crystal & symmetry & theory & remark & result \\
\hline
Pu2Br4F & R-3m & r2SCAN+U & - & calculated band gap 0.00 eV \\
Sc$_{8}$PdAu$_{2}$ & C2/m, monoclinic & r2SCAN & metallic, and in good metals electrons carry most of the heat & bulk over shear modulus 2.11; longitudinal sound speed 4.68 km/s; transverse sound speed 2.53 km/s; mean sound speed 2.82 km/s; Debye temperature 302 K; minimum lattice thermal conductivity 0.70 W/(m K) \\
HfNi$_{7}$ & Fm$\bar{3}$m, cubic & r2SCAN & - & magnetisation 0.40 T; spin polarisation at Fermi level -78 % \\
Y$_{2}$IrCu$_{2}$ & C2/c, monoclinic & r2SCAN & - & nearest neighbours (Cu–Cu) 2.48 Å; nearest neighbours (Ir–Cu) 2.62 Å; nearest neighbours (Y–Cu) 2.86 Å \\
Ni$_{4}$PtSe$_{8}$ & C2/m, monoclinic & r2SCAN & - & formation energy -0.30 eV/atom \\
Cu(H3PO4)2(H2PO4)2 & P-1 & r2SCAN+U+rVV10 & - & largest spin moment within a sphere 0.77 μB \\
NiFe$_{3}$Sb$_{2}$(PO$_{4}$)$_{6}$ & R3, rhombohedral & r2SCAN+U & - & mean Bader charge (Ni) 1.47 e; mean Bader charge (Fe) 2.06 e; mean Bader charge (Sb) 2.27 e; mean Bader charge (P) 3.89 e; mean Bader charge (O) -1.48 e \\
TlYbS$_{2}$ & R$\bar{3}$m, rhombohedral & r2SCAN & - & elastic constant (C11) 91.1 GPa; elastic constant (C12) 24.8 GPa; elastic constant (C13) 31.3 GPa; elastic constant (C33) 79.6 GPa; elastic constant (C44) 25.8 GPa; elastic constant (C14) 9.2 GPa \\